Computed values

At the r2SCAN+rVV10 level, C10H7ClN4 (P-1) shows an n-type DOS effective mass of 5.2 m0, a conduction band effective density of states Nc at 300 K of 3e+20 cm⁻³, a ΔE to next CB of 0.04 eV, a valence-band hole effective mass of 5.1 m0, a density of states effective mass of holes of 6.1 m0 and a Nv at 300 K of 3.8e+20 cm⁻³.
At the r²SCAN level, Hf3Cu2 (I4/mmm) shows a lightness (L*) of 79, a colour parameter a* of 1, a yellowness (b*) of 2 and a C* (CIELAB color) of 3.
At the r²SCAN level, Ca2MgCrN4 (Pmn21) shows an average Bader volume of Ca of 13.2 Å³, an average Bader volume of Mg of 5.7 Å³, an average Bader volume of Cr of 7.9 Å³ and an average Bader volume of N of 18.7 Å³.
According to r²SCAN, Ag2Mg3Y2 (C2/m) has an average Bader volume of Y of 19.3 Å³, an average Bader volume of Mg of 16.8 Å³ and an average Bader volume of Ag of 39.1 Å³.
According to r²SCAN, Ag2Al3Y3 (Cmcm) has a modulus of rigidity of 42.1 GPa, a Young's modulus E of 107 GPa, a ν of 0.27, a density ρ of 5.21 g cm⁻³, a bulk modulus (K) of 76.7 GPa and a universal anisotropic index of 0.11.
According to r2SCAN shifted to the HSE06 gap, La2O6Tc (P21/c) has a calculated blueshift of the absorption onset from the bandgap of 0.18 eV, a threshold energy for direct absorption of 10 per micrometer of 1.71 eV, a linear absorption coefficient (direct transitions, 589 nm) of 4.5 per μm and an ideal solar cell efficiency for a 0.5 μm thick absorber with direct absorption only of 18.0 %.
According to r2SCAN+rVV10, Au2BaS4Si (I222) has a me* along a of 0.27 m0, an electron effective mass along [010] of 0.38 m0 and an electron effective mass along the c axis of 0.41 m0.
According to r²SCAN, Ag4La2Zn3 (Fmmm) has a bare Drude plasma energy of 3.92 eV, a minimum unscreened plasma energy over polarizations of 3.60 eV, an energy of the lowest plasmon mode of 11.42 eV, a plasmonic figure of merit −ε′/ε″ at 633 nm of 0.41, a fraction of incident sunlight absorbed by an opaque specimen of 36 % and a visible transmittance T_vis at a film thickness of 10 nm of 27 %.
According to r2SCAN+U, sidorenkite (CMnNa3O7P) has a net spin moment of 0.00 μ_B/atom.
At the HSE level, Na4Si2S5 (P-1) shows a calculated band gap of 4.20 eV.
According to r²SCAN, Ag8Sr3 (Immm) has a σ_abs/V for a small spherical nanoparticle in water at λ = 400–700 nm of 36 μm²/μm³ and a σ_abs/V for a small spherical nanoparticle in water at λ = 700–1350 nm of 5.4 μm²/μm³.
According to r²SCAN, BaCl2EuH2O2 (P3m1) has an average Bader volume of Ba of 25.9 Å³, an average Bader volume of Eu of 20.8 Å³, an average Bader volume of O of 18.7 Å³, an average Bader volume of H of 3.1 Å³ and an average Bader volume of Cl of 34.3 Å³.